Calculated properties

HSE06 predicts that a neutral native silicon interstitial in Al3Co3Si (space group R-3m, #166) (28-atom cell) has a density of states within about 0.4 eV of the Fermi level of 0.222 states/eV per atom, a spin polarisation near the Fermi level of 13.60 % and a largest spin moment on one atom of 0.963 μB. r²SCAN+D3(BJ) gives a neutral Zn vacancy (site 1 of 2) in CdSnZn2O4 (space group Pm) (32-atom cell) (remark: doubtful: a label or description may not fit the structure that was computed) a mean outward shift of the defect site's first shell of neighbours of 0.158 Å and a largest shift of a host atom of 0.485 Å.